Crystal & Symmetry & System & Functional & Remark & Result \\
\hline
1T-LiVS$_{2}$(0001) surface & - & top layer a half-occupied layer of Li, then S & DFT-r2SCAN & - & E$_{surf}$ 0.67 J/m^2 \\
CuAu-ordered Ga$_{0.5}$Al$_{0.5}$As & - & Al on the Ga site (Al$_{Ga}$), in the growth limit that most favours this defect & r2SCAN with HSE06 band edges & - & charge-state 0 formation energy (E$_{F}$ at the VB maximum) -0.01 eV \\
Cr$_{0.062}$Mg$_{0.938}$S & Fm$\bar{3}$m, no. 225 & random alloy & DFT-r2SCAN & - & heat of mixing 12.8 meV per atom; solid-solution interaction parameter W 0.438 eV per shared site; ρ$_{calc}$ 2.75 g/cc; excess volume relative to Vegard's law 0.3 % \\
ordered Hf$_{0.5}$Zr$_{0.5}$O$_{2}$ & Pc, no. 7 & defect pair of Hf-site Mg and Hf-site Ga (Mg$_{Hf}$–Ga$_{Hf}$), ordered alloy phase & DFT-HSE06 & the host may rearrange around Ga_Hf–Mg_Hf(-1) & (−1/−3) charge transition level above the VBM 1.47 eV; (−1/−3) charge transition level below the CBM 4.12 eV \\
Ba$_{5}$Nb$_{2}$O$_{10}$(010) surface & Cmc2$_{1}$, no. 36 & top layer a half-occupied layer of Ba, then a half-occupied layer of Ba and O, from the bulk band edges & DFT-r2SCAN & - & E$_{vac}$ − E$_{CBM}$ 0.95 eV \\
TlSbP$_{2}$S$_{6}$ & P2$_{1}$, no. 4 & self-trapped hole & r2SCAN+rVV10 & - & trapping energy E$_{trap}$ 0.09 eV; energy level above the valence band maximum 0.54 eV; lattice distortion energy 0.45 eV \\
SrZnAsF & P4/nmm, no. 129 & F on the As site (F$_{As}$) & r2SCAN with HSE06 band edges & further charges may be stable & zero-phonon line for electron capture in charge state +2 1.05 eV; Franck–Condon relaxation energy on electron trapping by the +2 charge state 0.61 eV; mean phonon energy of the q → q − 1 electron-capture transition with q = +2 16 meV; lower-bound Huang-Rhys factor for capture of an electron by the defect with charge +2 39.3; classical NMP barrier (e⁻ capture, initial charge state +2) 0.08 eV; PL peak position for radiative electron capture by the +2 charge state 0.44 eV \\
Mg$_{5}$CdS$_{6}$ & C2/m, no. 12 & S on the Cd site (S$_{Cd}$) & r2SCAN with HSE06 band edges & further charges may be stable & unpaired electron number in the q = +2 state 0.00; unpaired electron number in the q = +1 state 1; unpaired electron number in the q = 0 state 0.00; unpaired electron number in the q = -2 state 0.00 \\
orthorhombic KCN(101) surface & Pmmn, no. 59 & top layer CN, then K, from the bulk band edges & DFT-r2SCAN & - & E$_{vac}$ − E$_{CBM}$ 0.87 eV \\
NaYRuH$_{6}$ & F$\bar{4}$3m, no. 216 & Na vacancy (V$_{Na}$), in the growth limit that most favours this defect & r2SCAN with HSE06 band edges & further charges may be stable & energy of defect formation with the Fermi level at the gap centre 2.51 eV \\
c-In$_{2}$O$_{3}$ & - & defect pair of a F interstitial and the In vacancy (F$_{i}$–V$_{In}$) & DFT-HSE06 & v_In–F_i(-2) can rearrange into a lower defect; the host may rearrange around v_In–F_i(-2); v_In–F_i can rearrange into a lower defect; F_i can rearrange into a lower defect & E$_{bind}$ (> 0 is attractive) for (V$_{In}$-F$_{i}$)$^{-2}$ formed from V$_{In}^{-1}$ + F$_{i}^{-1}$ 0.47 eV \\
wurtzite ZnS & - & neutral S vacancy (V$_{S}$), S-rich conditions & DFT-r2SCAN & - & formation energy without structural relaxation 4.60 eV; Δμ$_{tot}$ 0.0 Bohr magnetons \\
ZnBeSe$_{2}$(112) surface & P$\bar{4}$m2, no. 115 & top layer Se, then ZnBe, from the bulk band edges & DFT-HSE06 & - & E$_{vac}$ − E$_{CBM}$ 2.73 eV \\
BiSnSbO$_{6}$ & P312, no. 149 & O-site F (F$_{O}$), in the growth limit that most favours this defect & r2SCAN with HSE06 band edges & - & charge-state +1 formation energy (E$_{F}$ at the VB maximum) -1.32 eV; charge-state -1 formation energy (E$_{F}$ at the VB maximum) 4.08 eV \\
β-Ga2O3 & C2/m & Li on Ga's site next to Zn on Ga's site & DFT-HSE06 & the host may rearrange around Li_Ga–Zn_Ga(+1) & E$_{bind}$ (> 0 is attractive) for (Li$_{Ga}$-Zn$_{Ga}$)$^{+1}$ formed from Li$_{Ga}^{+1}$ + Zn$_{Ga}^{0}$ 1.07 eV \\
BaSr3Pt & I4mm & - & r2SCAN+rVV10 & - & basal spacing of the crystal 6.32 Å; shortest distance between atoms in adjacent layers 4.29 Å \\
Au$_{2}$HfAl(110) surface & Fm$\bar{3}$m, no. 225 & top layer Au$_{2}$HfAl, then Au$_{2}$HfAl & DFT-r2SCAN & - & E$_{surf}$ 1.40 J/m^2 \\
Y$_{2}$Ru$_{2}$Si$_{2}$C(001) surface & C2/m, no. 12 & top layer a half-occupied layer of C, then Y & DFT-r2SCAN & - & work function φ 3.25 eV \\
Zn$_{3}$TeS$_{2}$ & Cc, no. 9 & Te vacancy (V$_{Te}$), in the growth limit that most favours this defect & r2SCAN with HSE06 band edges & - & charge-state +2 formation energy (E$_{F}$ at the VB maximum) -0.36 eV; charge-state +1 formation energy (E$_{F}$ at the VB maximum) 1.30 eV; charge-state 0 formation energy (E$_{F}$ at the VB maximum) 2.10 eV \\
CaGe(PO$_{4}$)$_{2}$(001) surface & C2/m, no. 12 & top layer a half-occupied layer of Ca, then O, from the bulk band edges & DFT-HSE06 & - & ionisation energy 6.05 eV \\
MgO & Fm-3m & Sc on Mg's site next to Sc on Mg's site & DFT-r2SCAN & - & (+2/+1) charge transition level above the VBM 4.22 eV; (+1/0) charge transition level above the VBM 5.15 eV \\
Ba4YSbO8 & Cmmm & (111) surface, ending in O over 2 Ba, from the bulk band edges & DFT-r2SCAN & - & E$_{vac}$ − E$_{CBM}$ 0.19 eV \\
ZnPdF6 & R-3 & - & DFT-r2SCAN & - & ΔH$_{f}$ -1.90 eV per atom \\
β-MgMoO$_{4}$ & - & O-site Cl (Cl$_{O}$), 8j site at (0.14, 0.36, 0.61) & DFT-HSE06 & - & (+1/0) charge transition level above the VBM 3.25 eV; donor ionization energy (+1/0) 1.95 eV; acceptor ionization energy (0/−1) 4.84 eV; (0/−1) charge transition level below the CBM 0.36 eV \\